Task: estimate the LDA result for perovskite-type CaTiO3 (coherent (001) film in the Pm phase at -2% in-plane strain, pseudocubic axes chosen so that a ≤ b) (remark: the same calculation in PBEsol on the r2SCAN+rVV10 structure missed its lab check).
Answer: a-axis high-frequency permittivity ε_∞ 6.27, optical dielectric constant along the b axis 6.26 and optical-frequency dielectric constant for E ∥ c 6.06

Q: What does PBEsol on r²SCAN+rVV10 geometries give for rock-salt-structured MgO with Mg-site Be substitution (12 in 16 f.u.) (most favorable arrangement found, cell and ions relaxed, space group I4132, referred to pseudo-cubic axes a ≤ b ≤ c) (remark: this method missed its lab check; the rock-salt cell is probably only metastable; the structure is a saddle, not a minimum)?
A: The a-axis high-frequency permittivity ε_∞ is 3.59, the optical dielectric constant along the b axis is 3.59 and the optical-frequency dielectric constant for E ∥ c is 3.59.